Simulation summary

| Formula | Space group | Functional | Result | measured |
|---|---|---|---|---|
| TiOCl | Pmmn | LAK | formation enthalpy -2.69 eV atom⁻¹ | formation enthalpy = -184.2 kcal/mol (298 K) |
| tetragonal CeK2O8P2 | I41/amd | optB86b-vdW | formation enthalpy -2.69 eV atom⁻¹ | - |
| YInO3 | P63cm | GGA-PBEsol | formation enthalpy -2.65 eV atom⁻¹ | - |
| cubic triiron silicide (Fe3Si) | Fm-3m | GGA-PBE | bulk modulus K 220 GPa | - |